Calculated properties

thermal ALD of Rh on Rh(111) using Rh(Me-amd)(CO)₂ and HCOOH, doses: 10 Pa for 2 s then 100 Pa for 10 s, with 5 s purges, Me-amd: N,N'-dimethylacetamidinate
functional: a mean-field microkinetic model on optB88-vdW//rev-vdW-DF2 (worse than guessing on published processes)
remark: this model missed its lab check; the model has no sink for the precursor's carbon, so any that stays limits growth; no growth of Rh, with solid C favoured; that may be false, as this functional puts deposition too far uphill
net Rh growth per cycle at 100 °C: 0.00 atoms/nm²

thermal ALD of RhAl on Al/Rh-terminated RhAl(110) from Rh(Me-amd)(CO)2, then AlH(CH3)2, doses: 10 Pa for 2 s then 100 Pa for 10 s, with 5 s purges, Me-amd: N,N'-dimethylacetamidinate
functional: a mean-field microkinetic model on optB88-vdW//rev-vdW-DF2 (worse than guessing on published processes)
remark: this model missed its lab check; growth from the precursor alone may be false; the precursor already loosens a ligand as it lands; the model has no sink for the precursor's carbon, so any that stays limits growth; unlimited, CVD-like growth from an endless supply of gas, off the film's composition, with solid C favoured
net Rh growth per cycle at 100 °C: 3.1 atoms/nm²